r²SCAN predicts that Pt₃PdCo₄ in No. 8 ([100]–[010] shear strain: +0.75%) has an electronic density of states near the Fermi level (within about 0.2 eV) of 0.699 states/eV per atom, a near-EF spin polarization of -65.77 % and a maximum local spin moment of 2.138 Bohr magnetons.
vdW-DF-C09 predicts that Au₅Ir₃ in No. 123 has an electronic density of states near the Fermi level (within about 0.2 eV) of 1.264 states/eV per atom.
LDA predicts that Zn₃V in No. 194 (same cell size and shape as VAu₃) has an electronic density of states near the Fermi level (within about 0.2 eV) of 1.026 states/eV per atom and a maximum local spin moment of 2.217 Bohr magnetons.
MVS gives CeOBiS₂ in No. 129 an electronic density of states near the Fermi level (within about 0.2 eV) of 1.696 states/eV per atom, a near-EF spin polarization of 88.12 % and a maximum local spin moment of 0.839 Bohr magnetons.